DFT results

Neutral V_Nb in Al4 La1 Nb2 [I4/mmm, tetragonal] (28-atom cell) was studied in HISS, where its density of electronic states g(E) within roughly 0.4 eV on either side of the Fermi level equals 0.491 states/eV per atom.